r2SCAN+rVV10 gives BiSnF₅ in P4mm a magnetic moment of 0.00 μB per atom.
r2SCAN predicts that In₂SnO₅ in C2/c (ISPIN = 1) has an atomic volume of 12.9 Å³/atom.
r2SCAN gives BaMgMoO₅ in P-1 a calculated smallest valence-to-conduction band separation at the same k-point of 2.53 eV.
r2SCAN predicts that La2Er2Mg2InAl in Fmm2 (remark: 4f levels left out) has a calculated E_gap of 0.00 eV.